First-principles data

crystal; system; functional; remark; result
surface reaction Rh(CF3C(O)CC(CF3)O)(CO)2* = Rh(CO)2* + CF3C(O)CC(CF3)O* at Rh(100); -; optB88-vdW//rev-vdW-DF2; this method puts whole depositions too far uphill; reaction energy E_rxn, non-interacting separate adsorbates -0.47 eV
hydroxylated wurtzite ZnO(0001), with 5.6 bridging OH per nm²; reaction O-H* + InCl3 → O-InCl2* + HCl (first ligand exchange), cell area 1.08 nm²; RPBE//r2SCAN+rVV10; "not checked against measurements; the polar slab has an unscreened field"; "reaction energy after byproduct desorption, relative to the separated reactants -0.24 eV; energy change on going from infinitely separated reactants to surface-bound products, before any desorb -0.23 eV; desorption energy of the gas-phase product -0.01 eV"